{"compound": "KBa2BiO", "space_group": "P4/mmm", "method": "LDA", "remark": "doubtful: the gap is so narrow that the bands may be crossed or inverted", "calculated band gap [eV]": 0.10}
{"compound": "ScGaO3", "space_group": "C2/m, monoclinic", "method": "r2SCAN", "remark": "doubtful", "mean distance to the nearest neighbour [Å]": 1.905, "lattice constant c [Å]": 6.890, "mean distance from the Ga site to its 6 nearest neighbours [Å]": 2.113}
{"compound": "TaAgZnIn", "space_group": "P4mm, tetragonal", "system": "at the lattice parameters of ZrAgZnIn", "method": "PBEsol", "remark": "without LO-TO splitting", "highest zone-center phonon frequency [cm⁻¹]": 179}
{"compound": "FrKCl2", "space_group": "R-3m, rhombohedral", "method": "PBEsol", "static dielectric constant": 6.1}